- HfNbZn6 in P4/mmm, no. 123: r2SCAN atomic volume 15 Å³/atom
- carbon dioxide in R-3c, no. 167: RS-DDH calculated minimum direct band gap 11.77 eV
- Au3BiTe4 in C2/m, no. 12: r2SCAN formation energy per atom -0.1 eV per atom
- Ti3TaCd2C2 in P3m1, no. 156: PET-MAD-S 1.6 (machine-learned potential) G_VRH 75.46 GPa, E_VRH 190.1 GPa, elastic stiffness c11 246.4 GPa, elastic stiffness c12 71.21 GPa, elastic stiffness c13 75.87 GPa, elastic stiffness c33 246.0 GPa
- Ga4C2SSe in I-4: optB88-vdW atomic volume 17 Å³/atom
- BiTiF6 in R-3, no. 148, +1.5% [0001] uniaxial strain: r2SCAN magnetic moment per atom 0.1 μB/atom
- Na2AlNiO4 in P2/m, no. 10: MACE-MPA-0+D3(BJ) (machine-learned potential) (remark: not the ground state) atomic volume 10 Å³/atom
- MgIn2Se4 in P-42m: PBEsol+D3(BJ) atomic volume 26 Å³/atom
- SrZnSn in P-6m2, no. 187, in the unit cell of SrAgSn: PBEsol (remark: doubtful) avg. Fermi velocity vF 6.340 10⁵ m/s
- Ta4Fe2NiPdSn4 in I-4, no. 82: r2SCAN+rVV10 CBM effective mass 0.85 m_e
- Ti6PtIn in Pm-3, no. 200, P = 1.5 GPa: r2SCAN+SOC density of electronic states g(E) within roughly 0.2 eV on either side of the Fermi level 1.061 states/eV per atom
- PdNiIn2Bi in P3m1, no. 156, ε_biax = +2.25% in the (10-10) plane: PET-OMat-S (machine-learned potential) energy relative to the unstrained structure 5.366 meV atom⁻¹, average in-plane stress (tensile positive) 1.782 GPa